BaAg2Hg2S4 [P4/nbm, no. 125] by r²SCAN+rVV10 → density 5.91 g/cm³, energy above competing phases 41 meV/atom, cohesive energy 3.16 eV/atom
RbCaBi [P4/nmm, no. 129] by DFT-PBE → volume 44 Å³ per atom
ordered ZnTe0.2Se0.8 [I-4m2, no. 119] by DFT-r2SCAN → net magnetic moment 0.0 μB per atom
InHfTaO6 [P-1, no. 2] by r²SCANh → calculated band gap 4.6 eV
TlBiF4 [P-1, no. 2] by DFT-r2SCAN → volume 16 Å³ per atom
InOsO4 [P21212, no. 18] by DFT-r2SCAN → net magnetic moment 0.0 μB per atom
MgCu2ZnAs2 [P4mm, no. 99] by DFT-HSE06 → formation energy -0.3 eV per atom
GdYIr3Ga [R3m] by DFT-r2SCAN (remark: the magnetic order is undecided) → net magnetic moment 1.2 μB per atom